First-principles data

transition-state theory on r2SCAN+rVV10 predicts that the reaction O-H* + MoCl5 → O-MoCl4* + HCl at a full inhibitor layer of pivalic acid (bound by tBuCOOH + OH* → C5H9O2* + H2O; 2.8 per nm²) on amorphous SiO2 with 4.1 OH per nm² (1.45 nm² cell, gas at 10 Pa) (remark: not checked against measurements; one patch of a glass that a learned potential made; the slab has a lower form; with estimated vibrations) has a log10 of the site-normalized net reaction rate in s⁻¹ at 250 °C, with competing channels neglected of -10.0, a log10 of the site-normalized net reaction rate in s⁻¹ at 400 °C, with competing channels neglected of -7.9 and a log10 of the site-normalized net reaction rate in s⁻¹ at 550 °C, with competing channels neglected of -6.6.

r²SCAN predicts that the coincidence interface of NiAl(110) with Si-terminated 3C-SiC(111) (10:14 coincidence cell, rotation angle 10.9°, SiC strained by 1.4% and -0.6%) (remark: an idealized interface) has a nearest-neighbor Al-C distance across the interface of 3.08 Å, a nearest-neighbor Al-Si distance across the interface of 2.46 Å, a nearest-neighbor Ni-C distance across the interface of 2.21 Å and a nearest-neighbor Ni-Si distance across the interface of 2.33 Å.

transition-state theory on rev-vdW-DF2//r2SCAN+rVV10 (no better than guessing on published processes) predicts that the initial uptake of WF6 with no inhibitor on TiN(111) having a complete layer of O at the next N positions with H on one O in three, as against amorphous SiO$_2$ with 4.1 OH/nm² (precursor pressure of 10 Pa) (remark: this method missed its lab check on sticking probabilities; first steps on ideal surfaces, not a film's selectivity; one patch of a glass that a learned potential made; the slab has a lower form; this approach missed its lab check on selectivity) has a log₁₀(r(oxidised TiN)/r(SiO$_2$)), T = 250 °C of 2.5, a log₁₀(r(oxidised TiN)/r(SiO$_2$)), T = 400 °C of 2.3 and a log₁₀(r(oxidised TiN)/r(SiO$_2$)), T = 550 °C of 2.1.

PBE0-D3(BJ) gives the gas-phase reaction SiI3N(C(CH3)(NCH3))(CH3) → SiI2N(C(CH3)(NCH3))(CH3) + I a reaction enthalpy at 298 K of 266.4 kJ mol⁻¹ and a ΔS$_{rxn}$ (298 K, 1 bar) of 159 J/(mol K).

harmonic transition-state theory on RPBE//rev-vdW-DF2 predicts that the conversion of cyclo[CH(SiH$_3$)CHCHCHCH]* to cyclo[CH(SiH$_2$)CHCHCHCH]* + H* over Si-terminated t-MoSi$_2$(112) (t = tetragonal) has a log10 k$_{fwd}$ (s⁻¹) at 200 °C of -3.1, a log10 k$_{fwd}$ (s⁻¹) at 300 °C of -0.6, a log10 k$_{fwd}$ (s⁻¹) at 400 °C of 1.2 and a log10 of the reaction probability per gas-surface collision at 300 °C of -14.2.

RPBE on rescaled r2SCAN geometries gives a freestanding (0001) thin film (t = 0.43 nm) of WC [P$\bar{6}$m2] (3 atomic layers, W-terminated on both sides, T = 300 K, transport along [1$\bar{1}$00]) (remark: not checked against measurements; very sensitive to the Fermi level) a width-normalized ballistic conductance of 2.95 G₀/nm, a Sharvin conductance per unit cross section G$_{Sh}$/A of 0.532 ×10¹⁵ S/m², a (G$_{bal}$/A)/(G$_{bal}$/A)_bulk of 1.94 and a bulk-normalized conductivity (CRTA, same τ as bulk) of 2.24.

r2SCAN+rVV10 predicts that wurtzite Al$_{0.67}$Sc$_{0.33}$N with 16.7% Ga on the cation sublattice (film orientation (0001), biaxial strain +1%, one Al$_{24}$Sc$_{16}$Ga$_8$N$_{48}$ SQS, switching path: uniform, via layered hexagonal) (remark: not checked against measurements) has an activation barrier for ferroelectric switching of 206.1 meV per formula unit and an energy offset of the reversed-polarization state from the starting state, without dopant migration of 2.4 meV per formula unit.

optB88-vdW//rev-vdW-DF2 predicts that SiO adsorbed on Si-terminated Mo5Si3(110) (remark: the same calculation in rev-vdW-DF2 missed its lab check on binding energies) has a G$_{ads}$ (harmonic), 10 Pa, 200 °C of -1.00 eV, a G$_{ads}$ (harmonic), 10 Pa, 300 °C of -0.75 eV and a G$_{ads}$ (harmonic), 10 Pa, 400 °C of -0.50 eV.

GGA-PBEsol predicts that an interstitial silicon atom (Si$_\text{i}$) in c-BN (neutral charge state) (remark: from a small supercell, whose images affect the defect strongly) has a minimum principal value of the onsite force-constant tensor Φ$_{ii}$ of the silicon atom of 29.9 eV/Å², an intermediate principal value of the onsite force-constant tensor Φ$_{ii}$ of the silicon atom of 42.1 eV/Å² and an on-site force constant of Si along the stiffest direction of 42.6 eV/Å².

RPBE//rev-vdW-DF2 predicts that the reaction CHCHCCCHCH* → CHCHCCCH* + CH* on Si-terminated IrSi(011) (axes b < a < c) has a reaction barrier measured from the adsorbed reactant of 2.03 eV.

r²SCAN gives Ag on the Si site at the Σ11 (113)[1$\bar{1}$0] symmetric tilt grain boundary in fluorite CoSi$_2$ (solute concentration at the boundary of 1 atom/0.94 nm²) (remark: not checked against measurements) a min E$_{seg}$ vs. substitutional solute in bulk CoSi$_2$ (E$_{seg}$ < 0: segregation favored) of -1.53 eV.

ωB97M-V without VV10//ωB97X-D3(BJ) gives gaseous Au(PMe3) (name: (trimethylphosphine)gold) a permanent dipole moment (PDM) of 5.81 D.

r2SCAN+rVV10 predicts that a substrate-free film of 2 cation layers cut parallel to (0001) from a wurtzite-type AlN crystal (P63mc) (bare, faces named by its polarization as cut) (remark: not checked against measurements; the film left that phase as it relaxed, and what it became depends on the search) has a mean nearest-neighbor cation–anion distance in cation layer 1 from the polarization's positive face of 1.810 Å and a mean nearest-neighbor cation–anion distance in cation layer 2 from the polarization's positive face of 1.810 Å.

CCSD(T)//ωB97X-D3(BJ) predicts that the gas-phase dissociative electron attachment e⁻ + SeH(NHMe) → SeH⁻ + NHMe (remark: not checked against measurements) has an E$_{th}$ (thermochemical, 0 K) of 0.07 eV.

HSE06 on r2SCAN geometries predicts that an O atom (bonded to 3 In and 1 Zn; 3.85 Å from the defect) at interstitial H (charge +1; as a hydroxyl; nearest metals In at 2.6 Å, Zn at 2.6 Å, In at 2.7 Å, In at 2.9 Å and In at 3.0 Å) in amorphous oxide of In and Zn in the atomic ratio 1:1 (remark: such values missed their lab check; a learned potential made the glass; includes a lasting rearrangement of the glass) has a ¹⁷O C_Q of -2.13 MHz.

rev-vdW-DF2//r2SCAN+rVV10 predicts that the etch step (*N)2(*NH)Zr(NH2) + HF(g) → (*N)2(*NH)ZrF + NH3(g) (HF replacing NH2; Zr in place of the reacting Si atom; the site also has a dative bond to *NH) on (0001)-oriented β-Si$_3$N$_4$ covered by NH$_2$ and NH species at respective areal densities of 6.0 and 6.0 per nm² (1.50 nm² supercell) (remark: r2SCAN+rVV10 missed its lab check on barriers; a barrierless path may exist; a higher saddle may lie on the way; the saddle covers only a later part of the step; the saddle covers only part of the step; the saddle may be that of another motion) has a reverse barrier height measured from the adsorbed product state of 0.20 eV.

transition-state theory on HSE06-D3(BJ)//r2SCAN+rVV10 predicts that the reaction [C6H5N]H* + MoCl5 → [C6H5N]MoCl4* + HCl at a full inhibitor layer of aniline (bound by aniline + OH* → C6H6N* + H2O; 3.6 per nm²) on wurtzite CoO(0001) with 5.7 bridging OH per nm² (a model of cobalt's native oxide) (1.40 nm² cell, gas at 10 Pa) (remark: not checked against measurements; from a constrained structure, not a true saddle; its electronic state is in doubt; the adsorbed precursor is ionized, so this holds only at about one per cell; the separated products may be too high; with estimated vibrations) has a log10 of the site-normalized net reaction rate in s⁻¹ at 250 °C, with competing channels neglected of -1.5, a log10 of the site-normalized net reaction rate in s⁻¹ at 400 °C, with competing channels neglected of 1.9 and a log10 of the site-normalized net reaction rate in s⁻¹ at 550 °C, with competing channels neglected of 2.8.

ωB97M-V without VV10//ωB97X-D3(BJ) gives gaseous GeCl4(PMe3) (name: tetrachloro(trimethylphosphine)germanium) a permanent dipole moment (PDM) of 7.95 D.

HISS predicts that an O vacancy with added 2 H near the interface of amorphous HfO2 on monolayer WSe2 (depth in a-HfO$_2$ = 2.0 Å, relative to interface 1) (remark: one site in one model; the passivant doesn't stay bonded at the defect; a nearby site is lower; a lower state of another sort isn't counted; an unsure charge correction; the same calculation in HSE06 missed its lab check) has an E$_t$ − E$_V$ (+4/+2, ML WSe$_2$) of 0.71 eV.

r2SCAN+rVV10 gives tetrakis(dimethylamido)titanium adsorbed on a full inhibitor layer of bis(dimethylamino)dimethylsilane (bound by SiMe2(NMe2)2 → SiC6H17N2* + ½ H2; 1.9 per nm²) on bare (0001) face of ruthenium (1.57 nm² surface unit cell) a closest approach of the molecule's Ti to any inhibitor H atom of 3.12 Å, a precursor Ti height relative to the top of the undisturbed layer (highest heavy atom) of 2.1 Å and a Bader net charge of the adsorbate of 0.00 e.

ωB97X-D3(BJ) gives gaseous SnH3(SiMe3)⁻ (doublet, anion of: trihydrido(trimethylsilyl)tin) (remark: the ion is at best metastable) a maximum Hirshfeld spin population on a single terminal H atom bonded to the central Sn of 0.20 and a Hirshfeld spin population on the trimethylsilyl ligand of 0.40.

CCSD(T)//ωB97X-D3(BJ) gives the gas-phase DI process e⁻ + MnBr(CO) → 2e⁻ + MnBr⁺ + CO (remark: not checked against measurements; spin-contaminated) an E$_{th}$ (thermochemical, 0 K) of 8.18 eV.

rev-vdW-DF2 predicts that CH$_3$Cl(ads) on the mixed Sc–Si termination of ScSi(010) (unit cell edges c < a < b) (remark: the program warned about an electronic state) has a vibrational zero-point energy change accompanying adsorption of 0.02 eV, an adsorbate net charge from Bader charge analysis of -0.11 e, an adsorption-induced work function change at a coverage of one adsorbate per 1.16 nm² of -0.33 eV and a harmonic ν$_{max}$ of the adsorbate of 3079 1/cm.

one-shot HSE06 on r2SCAN+rVV10 orbitals and geometries gives a freestanding (010)-oriented HfO$_2$ thin film 6 cation layers thick, cut from the ferroelectric orthorhombic Pca2_1 phase (polar c axis, -3% in-plane biaxial strain, unpassivated) (remark: not checked against measurements; the k-mesh can miss a band edge) a mean ionization potential (IP) of the top and bottom surfaces of 8.53 eV, a χ (mean of both faces) of 3.12 eV and a calculated energy band gap (counting any surface states) of 5.41 eV.